{"formula": "underdense amorphous InGaZnO4 of density 5.24 g/cm³", "case": "Zn atom (bonded to 4 O at 1.91 to 2.02 Å) (the higher in coupling of 2 such), pristine, quenched model 7", "xc": "r²SCAN", "remark": "such values missed their lab check; a learned potential made the glass", "quadrupole coupling C_Q of ⁶⁷Zn [MHz]": 15.3, "field-gradient asymmetry η": 0.74}